Simulation summary

1. rhombohedral Ba<sub>6</sub>Cd<sub>2</sub>As<sub>2</sub>S<sub>5</sub> (space group R-3m): HSE06 computed minimum direct band gap 1.46 eV
2. (210)-oriented wurtzite-derived zinc silicon nitride surface: r2SCAN+rVV10 surface formation energy 2.48 J/m²
3. AlTaN2 (space group P63/mmc): r²SCAN computed minimum direct band gap 1.72 eV
4. (11-23)-oriented hexagonal Sc<sub>2</sub>Re<sub>3</sub>Os surface (space group P6<sub>3</sub>/mmc): r²SCAN surface formation energy 2.84 J/m²
5. Ca2As2O7 (space group P-1): r²SCAN mass per unit volume 3.97 g cm⁻³, E<sub>compound</sub> − E<sub>competing</sub> phases -11 meV/atom, cohesive energy 4.99 eV per atom
6. trigonal MnFe<sub>3</sub>N<sub>5</sub> (space group P3m1): r²SCAN bulk modulus 88 GPa
7. (10-10)-oriented hexagonal CaNiPt<sub>4</sub> surface (space group P-6m2): r²SCAN r2SCAN-calculated energy of nondissociative adsorption of H<sub>2</sub>O -0.91 eV
8. rhombohedral Sc<sub>3</sub>Ta<sub>2</sub>Pb<sub>2</sub>B<sub>8</sub> (space group R-3m): r²SCAN mass per unit volume 8.78 g cm⁻³, E<sub>compound</sub> − E<sub>competing</sub> phases 80 meV/atom, cohesive energy 6.29 eV per atom, DOS at E<sub>F</sub> 0.18 per eV per atom
9. monoclinic CsAgHfTe<sub>2</sub>Se (space group P2<sub>1</sub>/m): r2SCAN+rVV10 computed minimum direct band gap 0.40 eV
10. Zr5Pt2In4 (space group Pnma), (101) surface: r²SCAN surface formation energy 1.66 J/m²
11. rhombohedral Li<sub>3</sub>Ga<sub>6</sub>N<sub>7</sub> (space group R-3m): HSE06 formation energy -0.48 eV per atom
12. SmI3 (space group Cmcm): r2SCAN+rVV10 G 12 GPa, elastic modulus 31 GPa
13. CdSe (space group Pa-3): r2SCAN+rVV10 mass per unit volume 6.18 g cm⁻³, E<sub>compound</sub> − E<sub>competing</sub> phases 60 meV/atom, cohesive energy 2.68 eV per atom [experiment: CdSe (P63mc): density 5.66 g/cm³, cohesive energy 484 kJ/mol (heats of formation)]
14. (11-20)-oriented trigonal LuAgS<sub>2</sub> surface (space group P3m1): r²SCAN surface formation energy 0.69 J/m²
15. Na3ScGe2Se6 (space group P-31c): r2SCAN+rVV10 net magnetization 0.00 Bohr magnetons per atom
16. hexagonal Sc<sub>2</sub>CI (space group P6<sub>3</sub>/mmc), face: (0 0 1): r2SCAN, with faces that a learned potential relaxed and DFT didn't nanoparticle formation energy ΔE<sub>f</sub> at a size of 5 nm, using slab models relaxed only with a machine-learned interatomic potential -0.762 eV per atom